hexagonal GaN, point defect Fe_i; HSE06 (remark: a lower state may be missing; a charge may not be stable; a further charge may be stable; this method missed its lab check); highest thermodynamically stable charge state 3 e
anatase TiO2 (I41/amd), Fe on Ti's site; DD-RSH-CAM (remark: a charge may not be stable; this method missed its lab check); highest thermodynamically stable charge state 2 e; minimum stable charge q_min -2 e
w-InN, point defect B_i; DD-RSH-CAM (remark: a lower state may be missing; this method missed its lab check); highest thermodynamically stable charge state 3 e; minimum stable charge q_min 0.00 e
ordered Ga0.125Al0.875N (Cm), point defect Ti_Ga, ordered alloy; r2SCAN with HSE06 band edges (remark: this method missed its lab check); highest thermodynamically stable charge state 1 e; minimum stable charge q_min -1 e
sinoite (Si2ON2), point defect C_N; r2SCAN with HSE06 band edges (remark: the carriers may be the host's own; a charge may not be stable; this method missed its lab check); highest thermodynamically stable charge state 1 e
zinc-blende AlAs (F-43m), interstitial Ni; r2SCAN with HSE06 band edges (remark: a lower state may be missing); highest thermodynamically stable charge state 1 e; minimum stable charge q_min 0.00 e
adsorbed Hf atom (Hf_ad) on free-standing monolayer 1T-HfSe2; HSE06 (remark: a further charge may be stable); q_max (stable charge states) 2 e; most negative thermodynamically stable charge -1 e
tetragonal rutile SnO2, point defect Au_i; r2SCAN with HSE06 band edges (remark: a lower state may be missing; a further charge may be stable; a charge may not be stable; the carriers may be the host's own); highest thermodynamically stable charge state 4 e
B-Nb2O5 (C2/c), point defect W_Nb; HSE06 (remark: a lower state may be missing; a further charge may be stable); highest thermodynamically stable charge state 1 e
ScAl7N8 (Cm), Si on Al's site, an ordered alloy, on the 4b site with 4 N neighbours at a mean 1.89 Å; r2SCAN with HSE06 band edges (remark: a further charge may be stable; this method missed its lab check); highest thermodynamically stable charge state 1 e; minimum stable charge q_min 0.00 e
WO3 (P21/c), point defect P_W; HSE06 (remark: not checked against measurements); highest thermodynamically stable charge state 3 e; minimum stable charge q_min -1 e
HfZrO4 (P-1), Gd on Zr's site, an ordered alloy; HSE06 (remark: not checked against measurements); highest thermodynamically stable charge state 1 e; minimum stable charge q_min -1 e
h-BN, point defect As_i; r2SCAN+rVV10 with HSE06 band edges (remark: a lower state may be missing; a charge may not be stable; a further charge may be stable); highest thermodynamically stable charge state 3 e
diamond-cubic Ge (Fd-3m), interstitial Cr; DD-RSH-CAM (remark: a lower state may be missing; a further charge may be stable; this method missed its lab check); highest thermodynamically stable charge state 1 e; minimum stable charge q_min 0.00 e
paratellurite (TeO2), point defect Mg_Te; DD-RSH-CAM (remark: a further charge may be stable); highest thermodynamically stable charge state 0.00 e; minimum stable charge q_min -2 e
Al7BN8 (Cm), point defect O_i, ordered alloy; HSE06 (remark: a lower state may be missing; the guest may have taken a host atom's site; this method missed its lab check); highest thermodynamically stable charge state 2 e
Zn2SnO4 (P4122), point defect Bi_Zn, 4c site, 4-fold coordinated by oxygen, average site–O distance 1.99 Å; DD-RSH-CAM (remark: a further charge may be stable; the carriers may be the host's own; a charge may not be stable); highest thermodynamically stable charge state 3 e
B4C (Cm), interstitial O; DD-RSH-CAM (remark: a lower state may be missing; a further charge may be stable; a charge may not be stable; this method missed its lab check); highest thermodynamically stable charge state 0.00 e; minimum stable charge q_min -2 e
4H-SiC (P63mc), K on C's site, on the 2b site with 4 Si neighbours at a mean 1.88 Å; HSE06 (remark: a lower state may be missing); highest thermodynamically stable charge state 5 e
β-Ga2O3, point defect Ge_Ga, at the 4i position with 4 O nearest neighbours at 1.85 Å on average; r2SCAN with HSE06 band edges (remark: this method missed its lab check); highest thermodynamically stable charge state 1 e; minimum stable charge q_min 0.00 e
zinc-blende Ge0.5Si0.5, point defect Nb_Si; DD-RSH-CAM (remark: a charge may not be stable); highest thermodynamically stable charge state 1 e
GeAsSe (Pnna), point defect P_i; HSE06 (remark: a lower state may be missing; the guest may have taken a host atom's site; a charge may not be stable; a further charge may be stable; this method missed its lab check); highest thermodynamically stable charge state 3 e
hexagonal MoSi2, point defect P_i; HSE06 (remark: a lower state may be missing; a further charge may be stable; this method missed its lab check); highest thermodynamically stable charge state 0.00 e
zinc-blende BAs, point defect W_i; DD-RSH-CAM (remark: a lower state may be missing; a charge may not be stable; this method missed its lab check); highest thermodynamically stable charge state 2 e